* Ni6B5 [C2/c]: r2SCAN meta-GGA bulk modulus 269 GPa
* MoNF [Pmma]: r2SCAN meta-GGA largest atomic moment 0.54 μB, magnetisation 0.00 T, size of the spin polarisation at Fermi level 0.00 %, lead of parallel spins over the best other order -38 meV per magnetic atom
* Pt2Fe3La(20-21) surface [P6/mmm]: r2SCAN meta-GGA work function 3.53 eV
* TiGe2O6 [Pmn2_1]: HSE06 hybrid DFT calculated least direct gap 3.36 eV, calculated band gap with spin-orbit coupling 3.36 eV